First-principles data

Compound & Space group & System & Theory & Reduction limit against Al [V] & Capacity for Al of the first step of reduction [mAh/g] \\
\hline
rock salt barium oxide & Fm-3m, cubic & metal: Al & DFT (r2SCAN) & 0.36 & 105 \\
zircon-type yttrium arsenate & I4$_1$/amd, tetragonal & metal: Al & hybrid DFT (HSE06) & 1.55 & 588 \\